[DFT-PBEsol] orthorhombic CdSrBaAs2 in Cmc21, -2% biaxial strain in the (001) plane: energy relative to the unstrained cell = 6.736 meV/atom, mean in-plane stress, positive in tension = -1.866 GPa
[DFT-PBEsol] Al4PAs2Sb in I-4: bulk modulus = 70 GPa
[DFT-r2SCAN] SiGe in P-4m2, +1% uniaxial strain along [100]: lattice constant c = 11.03 Å, density = 3.895 g/cm³, mean distance to the nearest neighbour = 2.393 Å, shortest distance from Ge to its first shell of neighbours = 2.402 Å, longest distance from Ge to its first shell of neighbours = 2.444 Å, mean transverse strain = -0.178 %
[LAK] trigonal InSbSSe2 in P3m1 (remark: doubtful: it includes the strain energy of another functional's geometry): formation energy = -0.44 eV/atom
[DFT-PBEsol] Zr3SiSe in Cmcm, +0.8% biaxial strain in the (001) plane: density of states within about 0.2 eV of the Fermi level = 0.613 states/eV per atom, energy relative to the unstrained cell = 1.398 meV/atom, mean in-plane stress, positive in tension = 1.291 GPa
[DFT-PBEsol] tetragonal CdTi2 in I4/mmm: density of states within about 0.2 eV of the Fermi level = 0.649 states/eV per atom, mean Fermi velocity = 2.878 10⁵ m/s
[DFT-r2SCAN] ScAsSSe3 in P1: hole mass (harmonic mean over directions) = 1.459 m_e
[HSE03] tetragonal NiRu2W in P4/mmm (remark: without LO-TO splitting): highest zone-center phonon frequency = 251 cm-1